| formula | space group | case | method | remark | result |
|---|---|---|---|---|---|
| (11-20) SrIn2SnO6 surface | R-3, #148 | 11.1 Å film | MACE-MPA-0 (machine-learned potential) | - | surface energy 1.0 J/m^2 |
| K2PdF3Cl | Amm2 | - | DD-r²SCANH | doubtful | theoretical widest gap in the density of states around EF 5.941 eV |
| ZrNbGa | P4/nmm, #129 | - | OFR2 | doubtful: it includes the strain energy of another functional's geometry | E_f -0.5 eV per atom |
| Ta5Ru | C2/m, #12 | - | PBEsol | - | electronic density of states near the Fermi level (within about 0.2 eV) 0.679 states/eV per atom |
| B20 RuGe | P2_13, #198 | Ti substituting for Ru (Ti(Ru)), 1 in 16 | r²SCAN | - | ΔE_sub -0.7 eV |
| InAl3P3Sb | R3m | Si substituting for Al (next to 4 P), 1 in 12 | r²SCAN+D3(BJ)-ATM | - | ΔE_sub 2.1 eV |
| Cu2ZnGa2S5 | Cm, #8 | - | r²SCAN | - | mean bond length at the S site for 4-fold coordination 2.303 Å |
| (101) IrNi4 surface | I4/m, #87 | 9.0 Å film | PBEsol | - | total magnetic moment per atom 0.4 μB per atom |
| Cu17In2 | R-3m, #166 | Pb substituting for In (Pb(In)), 1 in 4 | PBEsol | - | electronic density of states near the Fermi level (within about 0.4 eV) 0.351 states/eV per atom |
| In2BNP2 | P3m1, #156 | neutral N-on-P antisite defect (N(P)) (4-fold site), 24-atom cell | r²SCAN | - | electronic density of states near the Fermi level (within about 0.4 eV) 0.065 states/eV per atom |
| Ag6Zn6Sn | C2/m, #12 | neutral Sn-on-Zn antisite defect (Sn(Zn)) (site 2 of 2), 26-atom cell, from the pure elements | PET-OMat-S (machine-learned potential) | - | formation energy E_f 0.8 eV |
| (11-20) YSc2S3 surface | P-3m1, #164 | 7.4 Å film | r²SCAN | - | theoretical band gap 0.0 eV |